Simulation summary

Q: What does r²SCAN give for a Zn atom (with a share of the trapped electrons; neighbours O at 1.85, 2.08 and 2.13 Å; nearest metal In at 2.53 Å; 4.87 Å from the defect) at interstitial H (charge -1; as a hydroxyl; nearest metals Zn at 2.1 Å, Ga at 2.3 Å, Ga at 2.5 Å, In at 2.9 Å and In at 3.2 Å) in a-InGaZnO4 cooled at a rate of 270 × 10¹² K/s (remark: a learned potential made the glass; metals trap two of the electrons, and in HSE06 such forms are almost never as stable as charge +1; includes a lasting rearrangement of the glass)?
A: The gain of s electrons in the atom's sphere (relative to the same atom without the defect) is 0.06.